Crystal & Symmetry & System & Theory & Remark & Substitution energy [eV] \\
\hline
Sr2Ag4BiSb3 & C222 & As substituting for Sb (4-fold site), 1 in 9 & PBEsol & - & 0.11 \\
SrPt2GaAl & I-4m2 & Pd substituting for Pt, 1 in 10 & PET-OMat-S (machine-learned potential) & - & 0.52 \\
beta-hafnium molybdate & C2/c & Zr-for-Hf substitution (ZrHf), 1 in 4 & r²SCAN+rVV10 & doubtful: it includes the strain energy of another functional's geometry & 0.14 \\
ordered Hf₀.₂₅Zr₀.₇₅Sb₀.₅P₀.₅ & P3m1 & S-for-P substitution (SP) (next to 3 Hf and 3 Zr), 1 in 8 & r2SCAN & - & -0.12 \\
Cu3In2GaSe6 & C2 & Mn substituting for Cu (site 2 of 4), 1 in 6 & LDA & doubtful: it includes the strain energy of another functional's geometry & 1.49 \\
Ni₃Pt₄TiSi₈ & Pm & Co-for-Pt substitution (CoPt) (site 2 of 4), 1 in 8 & r2SCAN & - & 0.80 \\
pyrite-type palladium dinitride & - & Co-for-Pd substitution (CoPd), 1 in 16 & r2SCAN & doubtful & -0.01 \\
Ga₆SbAs₅ & P31m & Be-for-Ga substitution (BeGa) (site 2 of 3), 1 in 18 & PBEsol & doubtful & 0.48 \\
Mg2La3Al7 & R-3m & Zn substituting for Al (7-fold site), 1 in 28 & r²SCAN+D3(BJ) & - & 0.04 \\
Ru₂B₃ & P6₃/mmc & Al-for-B substitution (AlB) (6-fold site), 1 in 24 & PET-OMAD-S (machine-learned potential) & - & 1.46 \\
AlB2-type hafnium diboride & - & Fe-for-Hf substitution (FeHf), 1 in 8 & PBEsol & doubtful & 4.03 \\
MnV₅Si₂ & P4̄m2 & As-for-Si substitution (As_{Si}), 1 in 8 & HSE06 & - & -0.08 \\